Calculated properties

Formula, Space group, System, Functional, Shortest H-Ru distance [Å]
Ru, P6_3/mmc, "Mn_Ru-H_i pair, separated by 1.91 Å, 4 host atoms adjacent to both, 5 Ru around H, 96-site supercell", r²SCAN, 1.92